First-principles data

Calculations on the (101̄0) surface plane of beta-copper(I) chloride (slab thickness = 9.9 Å) with PBE yield an ionization potential of 5.44 eV.